Simulation summary

With rVV10, we obtain for C6H4BrNO in P21/c, monoclinic (remark: doubtful) an effective mass of electrons of 5.19 m_0.
Calculations on Be2SbN3 in Cmc21, orthorhombic with MVS yield an effective mass of electrons of 0.32 m_0.
With DFT-PBEsol, we obtain for InGa5Al2P2As6 in Fmm2, orthorhombic an effective mass of electrons of 0.06 m_0.
Calculations on NaCuIn2Se2Te2 in C2 with PBEsol+D3(BJ) (remark: doubtful: the gap is so narrow that the bands may be inverted) yield an effective mass of electrons of 0.05 m_0.
Calculations on BaSrRhH5 in Imm2 (+2.4% uniaxial strain along [100]) with EV93 yield an effective mass of electrons of 0.80 m_0.
Calculations on Cs2KHS2O8 in C2/m (on the lattice of Cs2KHSe2O8) with r2SCAN+D3(BJ)-ATM yield an effective mass of electrons of 0.50 m_0.
Calculations on TaCoSi in R-3m, rhombohedral with DFT (r2SCAN) (remark: doubtful: the gap is so narrow that the bands may be inverted) yield an effective mass of electrons of 2.48 m_0.
With DFT (r2SCAN), we obtain for Zn2Si2P3Sb in C2, monoclinic an effective mass of electrons of 0.30 m_0.
Calculations on Mg2GeS4 in Fd-3m, cubic with DFT-PBEsol (remark: doubtful: the gap is so narrow that the bands may be inverted) yield an effective mass of electrons of 0.08 m_0.
With DFT-PBEsol, we obtain for an ultrathin sheet of ScAlCl6 (in-plane ε_xx = ε_yy = +0.75%) an effective mass of electrons of 1.66 m_0.
With r2SCAN+rVV10, we obtain for BaSrAgSb in F-43m an effective mass of electrons of 0.16 m_0.
With WC, we obtain for CaZn2S3 in C2/m, monoclinic (remark: doubtful) an effective mass of electrons of 0.46 m_0.
With r2SCAN+D4, we obtain for C28H30O2S2 in P-1, triclinic (at a pressure of 1.5 GPa) an effective mass of electrons of 1.35 m_0.
Calculations on Ag3PSe4 in Pmn21 (+3% biaxial strain in the (001) plane, other dimensions held) with DFT-PBEsol (remark: doubtful: the gap is so narrow that the bands may be inverted) yield an effective mass of electrons of 0.12 m_0.
Calculations on C10H7P3 in P-1, triclinic with r2SCAN+D3(BJ) (remark: doubtful) yield an effective mass of electrons of 1.02 m_0.
Calculations on Ca2WSeO8 in P2/c, monoclinic with DFT (r2SCAN) yield an effective mass of electrons of 1.07 m_0.
Calculations on Mn2SnSe4 in I-42m, tetragonal with DFT-PBEsol yield an effective mass of electrons of 0.69 m_0.
With GLLB-SC, we obtain for hexagonal beta-CuCNS (remark: doubtful) an effective mass of electrons of 0.83 m_0.
Calculations on Li14P2N6O3 in P-3, trigonal (+2.4% biaxial strain parallel to (0001)) with DFT (r2SCAN) yield an effective mass of electrons of 0.64 m_0.
With r2SCAN+D3(BJ), we obtain for COS in R3m, rhombohedral (at a pressure of 4.5 GPa) an effective mass of electrons of 1.36 m_0.
With HSEsol, we obtain for Cs2LuScSe4 in R-3m, rhombohedral an effective mass of electrons of 0.47 m_0.
Calculations on anti-B-sesquioxide-type Mg3N2 with hybrid DFT (HSE06) yield an effective mass of electrons of 0.20 m_0.
Calculations on LiScZr2O6 in R3, rhombohedral with TASK yield an effective mass of electrons of 2.60 m_0.
With rev-vdW-DF2, we obtain for CdS in R-3m an effective mass of electrons of 0.10 m_0. In the lab, CdS (P63mc) shows an electron mass of 0.2 m_e (300 K).